Calculated properties

Crystal; Case; Theory; Remark; r(O–O) [Å]; Largest harmonic vibrational wavenumber with only the defect atoms free to move [cm⁻¹]; Mean Bader charge on those oxygen atoms [e]
interstitial O2 in amorphous In-Zn-O (In:Zn = 1:2); charge -2, as a peroxide ion, with O bonded to Zn at 1.94 Å, Zn at 1.98 Å, and O bonded to Zn at 2.10 Å, Zn at 2.19 Å, Zn at 2.24 Å; r2SCAN; "a learned potential made the glass; in a larger cell the conduction band may take its electrons"; 1.501; 837; -0.71
O at an interstitial site in low-density amorphous InGaZnO4, ρ = 5.53 g cm⁻³; charge 0, as a peroxide ion, with O bonded to Zn at 2.09 Å, In at 2.12 Å, and O bonded to Zn at 2.14 Å, In at 2.15 Å; r2SCAN; a learned potential made the glass; 1.505; 857; -0.69
an interstitial O2 molecule in amorphous In-Ga-Zn oxide (In:Ga:Zn = 1:4:1); charge -2, as a peroxide ion, with O bonded to Ga at 1.88 Å, Ga at 2.23 Å, and O bonded to Ga at 1.95 Å, In at 2.24 Å; r2SCAN; a learned potential made the glass; 1.463; 931; -0.73
(O2)_i in a-In2O3; charge -2, as a peroxide ion, with O bonded to In at 2.27 Å, In at 2.33 Å, In at 2.49 Å, and O bonded to In at 2.21 Å, In at 2.22 Å; r2SCAN; a learned potential made the glass; 1.528; 799; -0.76
interstitial O2 in amorphous In-Ga-O (In:Ga = 3:1); charge state 0, triplet O2, neither O atom bonded to a metal; r2SCAN; a learned potential made the glass; 1.218; 1476; -0.10
an interstitial O2 molecule in amorphous In-Ga-Zn oxide (In:Ga:Zn = 4:2:3); charge -1, as a superoxide ion, with O bonded to Zn at 2.16 Å, In at 2.39 Å, and O bonded to In at 2.40 Å; r2SCAN; a learned potential made the glass; 1.333; 1144; -0.41
interstitial O2 in amorphous In-Ga-O (In:Ga = 1:5); charge -2, as a peroxide ion, with O bonded to In at 2.12 Å, In at 2.22 Å, and O bonded to Ga at 1.92 Å, In at 2.55 Å; r2SCAN; a learned potential made the glass; 1.513; 836; -0.72
peroxo species hosting self-trapped holes (charge state +2) in amorphous In-Ga-Zn-O (cation composition 2:1:3); charge +2, as a peroxide ion, with O bonded to In at 2.20 Å, In at 2.23 Å, In at 2.41 Å, and O bonded to Zn at 2.05 Å, In at 2.11 Å; r2SCAN; a learned potential made the glass; 1.518; 794; -0.71
interstitial O2 in amorphous Ga-Zn-O (Ga:Zn = 1:1); charge -1, as a superoxide ion, with O bonded to Zn at 2.14 Å, Ga at 2.17 Å, and O bonded to Zn at 2.04 Å; r2SCAN; a learned potential made the glass; 1.310; 1226; -0.40
interstitial O in amorphous In-Ga-Zn oxide (In:Ga:Zn = 3:2:1); charge 0, as a peroxide ion, with O bonded to In at 2.13 Å, In at 2.27 Å, and O bonded to In at 2.23 Å, In at 2.25 Å, In at 2.34 Å; r2SCAN; a learned potential made the glass; 1.505; 869; -0.72
interstitial O in amorphous Ga-Zn oxide (Ga:Zn = 1:5); charge 0, as a peroxide ion, with O bonded to Zn at 1.97 Å, Zn at 2.26 Å, Zn at 2.31 Å, Zn at 2.35 Å, and O bonded to Zn at 2.01 Å, Zn at 2.16 Å; r2SCAN; a learned potential made the glass; 1.523; 807; -0.71
interstitial O2 in an amorphous In–Ga–Zn oxide with atomic ratio In:Ga:Zn = 5:1:3; charge -1, as a superoxide ion, with O bonded to In at 2.46 Å, and O bonded to Zn at 2.09 Å, Zn at 2.16 Å; r2SCAN; a learned potential made the glass; 1.333; 1131; -0.42
a-Ga-Zn-O (Ga:Zn = 5:1) containing an O_i defect; charge 0, as a peroxide ion, with O bonded to Ga at 1.94 Å, Ga at 2.03 Å, and O bonded to Ga at 1.91 Å, Ga at 2.08 Å; r2SCAN; a learned potential made the glass; 1.506; 874; -0.72
interstitial O in amorphous In-Ga-Zn-O with an In:Ga:Zn atomic ratio of 5:1:6; charge 0, as a peroxide ion, with O bonded to Zn at 2.15 Å, In at 2.26 Å, Zn at 2.45 Å, and O bonded to Zn at 2.01 Å, In at 2.23 Å, Ga at 2.32 Å; r2SCAN; a learned potential made the glass; 1.493; 865; -0.73
O interstitial in amorphous Ga2O3; charge 0, as a peroxide ion, with O bonded to Ga at 1.95 Å, Ga at 1.97 Å, and O bonded to Ga at 1.91 Å, Ga at 2.03 Å; r2SCAN; a learned potential made the glass; 1.460; 926; -0.70
interstitial O2 in an amorphous In–Ga–Zn oxide with atomic ratio In:Ga:Zn = 2:1:1; charge -1, as a superoxide ion, with O bonded to In at 2.22 Å, and O bonded to In at 2.18 Å, Ga at 2.28 Å; r2SCAN; a learned potential made the glass; 1.321; 1170; -0.38